Simulation summary

Formula  Space group  Case  Functional  Remark  Result
O vacancy–F complex near the amorphous Al₂O₃/bixbyite In₂O₃(001) interface  -  located in bixbyite-type In₂O₃ at a distance of 4.7 Å from interface 1  DFT-r2SCAN  one site in one model; not checked against measurements  binding energy (positive if bound) relative to interstitial F 7.2 Å into the bixbyite In2O3 (Fermi level at the VBM of bixbyite In2O3) 3.29 eV
the product complex of the gas-phase protolysis Si(NH2)3(OCH3) + NH3 → Si(NH2)4 + CH3OH  -  singlet  PBE0-D3(BJ)//ωB97X-D3(BJ)  not checked against measurements  enthalpy minus the summed enthalpies of the isolated reactants, all at 298 K 14.6 kJ/mol
corundum (aluminium oxide)  -  calcium-gallium pair (Ca_Al–Ga_Al), charge -1, atom: O with 2 Al at 1.80 to 1.90 Å, 1 Ga at 1.88 Å and 1 Ca at 2.28 Å, 1.9 Å from the defect  r2SCAN ΔSCF  such values missed their lab check  O 1s XPS chemical shift relative to the defect-free host -0.92 eV; initial-state component of the oxygen 1s XPS chemical shift, referenced to the defect-free host -0.74 eV; final-state relaxation contribution to the O 1s BE shift from the perfect-lattice value -0.18 eV
single Ca atom on free-standing monolayer 1H-WSe₂ with a V_WSe6 vacancy complex (one W and its six Se neighbours missing)  -  adatom at its adsorption site, supercell with 74 sheet atoms  HSE06+rVV10 on r2SCAN+rVV10 geometries  -  HOMO level, with the atom-side vacuum level as zero -5.31 eV; energy of the lowest unoccupied state referenced to the atom-side vacuum level -4.73 eV
loss of one F atom from adsorbed CH₃F to the surface, forming CH₃* and F*, on Al-terminated NiAl(100)  -  -  rev-vdW-DF2  not checked against measurements  ΔrE for separately adsorbed species -3.10 eV
In₂O₃ (cubic, Ia-3) with 4.17% Se occupancy of the O sublattice (1.9×10²¹ cm⁻³)  -  neutral dopants arranged periodically, fixed undoped r2SCAN cell, without spin-orbit interaction  LAK on r2SCAN geometries  the same calculation in HSE06 missed its lab check; other states lie between the host-like edges  computed shift in bandgap energy from the undoped to the doped crystal (host-like band edges) 0.245 eV
barium titanium oxide  #99  tetragonal perovskite structure, shear on the (011) plane in the [100] direction, all other stress components relaxed  DFT-r2SCAN  in r2SCAN the structure is unstable, or nearly so, even before it's strained  shear stress based on instantaneous area at a shear strain γ of 14% 12.4 GPa; shear stress based on instantaneous area at a shear strain γ of 15.8% 12.8 GPa; shear stress based on instantaneous area at a shear strain γ of 17.5% 12.7 GPa; shear stress based on instantaneous area at a shear strain γ of 21% 11.4 GPa
gas-phase protolysis Mo(N(CH3)2)4 + (CH3)2NNH2 → Mo(CH3N(CH3)NH)(N(CH3)2)3 + HN(CH3)2  -  -  ωB97M-V//ωB97X-D3(BJ)  -  Eckart tunnelling factor κ at 100 °C for the highest TS 2.7; Eckart tunnelling factor κ at 200 °C for the highest TS 1.8; Eckart tunnelling factor κ at 300 °C for the highest TS 1.5; Eckart tunnelling factor κ at 400 °C for the highest TS 1.3